Calculated properties

Q: What does DFT (r2SCAN) give for an O atom (bonded to 2 In, 1 Ga and 1 Zn; 3.03 Å from the defect) at an O vacancy (charge +2; the missing O was bonded to 2 Ga and 1 Zn; nearest metals Zn at 2.1 Å, Ga at 2.4 Å, Zn at 2.9 Å, Ga at 2.9 Å and In at 3.1 Å) in non-crystalline InGaZnO4 (remark: not checked against measurements; a learned potential made the glass; without the cell's charged background, about 0.2 eV higher per unit of positive charge; with the core hole its sign may differ)?
A: The initial-state O 1s core-level binding energy shift relative to the O average in the defect-free film is 0.38 eV and the initial-state oxygen 1s core-electron binding energy minus that of the same atom without the defect is 0.31 eV.

Task: estimate the HSE06 ΔSCF on r²SCAN+rVV10 geometries result for an N atom (in C8H25N4Sn; bonded to 2 C and Sn; accepting an H bond from O) of reacted Sn(NMe2)4 (turned into C8H25N4Sn (with H from the slab, on Hf and O)) on hydroxylated (001) surface of monoclinic HfO2 with 7.6 bridging OH groups per nm² (at a coverage of 0.95/nm²) (remark: not checked against measurements; other products may be lower).
Answer: shift in N 1s binding energy from that of N bonded to 2 C and Sn in tetrakis(dimethylamido)tin(IV) vapour -0.05 eV

Task: estimate the r²SCAN ΔSCF on r²SCAN+rVV10 geometries result for a C atom (in C9H24N3Zr; bonded to 2 H, N and C; one of 3 alike) of the adsorbed product of the step O-H* + Zr(NEtMe)4 → O-Zr(NEtMe)3* + HNEtMe on hydroxylated hexagonal La2O3(0001), with 10.0 OH per nm² (coverage 0.83 per nm²) (remark: its lab check passed, but had no case like this; one of several forms of this termination; the surface is metastable, as it has a lower form; the product may have lower forms; a little less sure, as it converged slowly).
Answer: E_B(C 1s) (adsorbate-free surface E_vac = 0, calibrated to one experimental line) 289.43 eV

Task: estimate the LAK on r²SCAN geometries result for an O atom (bonded to 4 In; 3.13 Å from the defect) at an O vacancy holding one H (charge +1; as H on metal; the missing O was bonded to 3 In and 1 Zn; nearest metals In at 2.1 Å, In at 2.2 Å, In at 2.6 Å, Zn at 3.3 Å and In at 3.4 Å) in amorphous In-Zn oxide (In:Zn = 5:1) (remark: such values missed their lab check; a learned potential made the glass).
Answer: oxygen-17 quadrupolar coupling C_Q 3.54 MHz

Task: estimate the r²SCAN+rVV10 result for the reaction HF(g) → HF(surface, split or whole) on α-quartz SiO2(10-10) with 7.6 vicinal silanols per nm², after adsorbing 1.5 HF per nm² (1.31 nm² surface cell) (remark: not checked against measurements).
Answer: average reaction energy from zero to this coverage -0.84 eV and average ΔE of reaction over the coverage range from 0.8 per nm² to the present coverage -0.83 eV

Q: What does ωB97M-V/SMD//B3LYP-D4 give for the cleavage of the B–O bond of [BF3-OSiH3]⁻ (a cluster model for borosilicate glass) by OH⁻ in water (microsolvated by 3 additional H2O, c(etchant) = 1 mol/L, direct path without an adduct) (remark: this method missed its lab check; the change with temperature is unreliable; continuum solvation is poor at so high a charge)?
A: The largest free energy barrier at 80 °C measured from the reactants or any preceding minimum is 200.0 kJ/mol and the base-10 logarithm of the per-bond Eyring rate in s⁻¹ at 80 °C and an etchant concentration of 1 mol L⁻¹ is -16.7.

Task: estimate the r²SCAN+rVV10//rev-vdW-DF2 result for Ir(C2H4)2Cp adsorbed on Ir(211) precovered with 1.6 (Cp) per nm² (1.82 nm² cell) (remark: the same calculation in rev-vdW-DF2 missed its lab check on clean surfaces).
Answer: formation energy (against Ir(C2H4)2Cp(g)) -3.60 eV and change in adsorption energy relative to the clean surface (positive = weaker binding) 2.03 eV

Task: estimate the DFT (r2SCAN) result for an O atom (bonded to 1 In and 3 Zn; 3.31 Å from the defect) at an O vacancy holding one H (charge +1; as H on metal; the missing O was bonded to 2 In and 2 Zn; nearest metals Zn at 1.9 Å, In at 2.3 Å, Zn at 2.6 Å, In at 2.7 Å and Zn at 3.1 Å) in amorphous In-Zn oxide (In:Zn = 1:2) (remark: not checked against measurements; a learned potential made the glass; without the cell's charged background, about 0.2 eV higher per unit of positive charge; with the core hole its sign may differ).
Answer: initial-state O 1s core-level binding energy shift relative to the O average in the defect-free film 0.04 eV and initial-state oxygen 1s core-electron binding energy minus that of the same atom without the defect 0.03 eV

Q: What does hybrid DFT (HSE06) give for an Se atom substituting the N of an N dangling bond with two Si back-bonds near the interface of Si4O5N2 with Si(001) (depth in a-Si4O5N2 = 3.7 Å, relative to interface 2) (remark: one site in one model)?
A: The net spin polarization N↑ − N↓ in charge state 0 is 0.00 μ_B, the Se–Si bond length, the shortest bond of the Se atom, in charge state 0 is 2.223 Å and the IAO partial charge on Se (charge state 0) is -0.34 e.

Q: What does LAK on r²SCAN geometries give for a Ga atom (neighbours O at 1.87, 1.96, 2.03 and 2.04 Å; H at 1.58 Å; nearest metal Zn at 2.93 Å; 1.58 Å from the defect) at an O vacancy holding two H (charge +2; as one H on metal and a hydroxyl; the missing O was bonded to 1 In and 2 Ga; nearest metals Ga at 1.9 Å, Ga at 2.2 Å, In at 2.8 Å, In at 3.4 Å and In at 3.5 Å) in amorphous multicomponent oxide with In, Ga and Zn cations in a mole ratio of 3:1:1 (remark: such values missed their lab check; a learned potential made the glass)?
A: The NQCC C_Q for Ga-71 is -29.3 MHz and the η (EFG) is 0.38.

Q: What does DD-RSH-CAM give for an Au dopant on a Ga site in luzonite AlGa3As4 [P-43m] (alloy with an ordered atomic arrangement)?
A: The spectral width of the emission at T = 300 K (e⁻ capture, initial q = -1) is 0.23 eV.

Q: What does RPBE//r²SCAN+rVV10 give for the reaction S(g) → S(surface) on S/Rh(100) with 7.0 S atoms nm⁻² adsorbed on the originally clean surface (1.15 nm² surface cell) (remark: r2SCAN+rVV10 missed its lab check; its electronic state is in doubt; r2SCAN+rVV10's magnetism here may be an artefact)?
A: The average reaction energy from zero to this coverage is -5.26 eV.

Task: estimate the ωB97M-V/SMD//B3LYP-D4 result for the aqueous cleavage of the Si-Sb bond of SiH2(OH)-SbH2 (a cluster model of antimony-doped silicon) by OH⁻ with N(CH3)4⁺ (3 further explicit waters, etchant at 1 mol/L, its parts already together, direct path with no adduct) (remark: this method missed its lab check).
Answer: relative Gibbs energy of the pre-reactive complex (25 °C, separated reactants as zero) -17.5 kJ/mol, Gibbs energy of the first transition state relative to the separated reactants (Si-O forms, Si-Sb breaks and 2 H transfers, 25 °C) 39.2 kJ/mol, Gibbs free energy change from the separated reactants to the bond-cleaved intermediate bearing a new group on the central atom at 25 °C -56.5 kJ/mol, relative free energy of the second transition structure (H transfer) at 25 °C, with the sum of the isolated reactants set to zero -29.5 kJ/mol and relative Gibbs energy of the post-reaction complex (25 °C, separated reactants as zero) -84.7 kJ/mol

Q: What does r²SCAN+rVV10//rev-vdW-DF2 give for the reaction PtO(Cp)* → PtO* + (Cp)* on Pt(111) (remark: the same calculation in rev-vdW-DF2 missed its lab check; an adsorbate's ring lies on the surface, and has nearly left its metal)?
A: The transition-state energy relative to the adsorbed reactant is 0.68 eV.

Task: estimate the r²SCAN on HSE06 geometries result for a Zr dopant on an Al site neighboring a N dopant on an O site in sapphire (aluminum(III) oxide) (charge +1, spin 1/2, about C1 symmetry, nucleus: Zr with 5 O at 1.97 to 2.17 Å and 1 N at 2.18 Å, part of the defect, 2.18 Å from the atom with the most spin) (remark: the isotropic part is numerically unsure by about 3 MHz; the isotropic part lacks core polarization; in a test radical the isotropic part was over 25% off the all-electron value).
Answer: ⁹¹Zr Fermi contact term A_iso -39.7 MHz

Task: estimate the r²SCAN on HSE06 geometries result for the Si vacancy neighboring a P dopant on a Si site in 3C-carborundum [F-43m] (3C polytype, charge -1, spin 1, about Cs symmetry, nucleus: C with 3 Si at 1.82 to 1.83 Å, with the most spin, mean of 2 alike).
Answer: integrated spin magnetization in the atom's Voronoi volume 0.543 electrons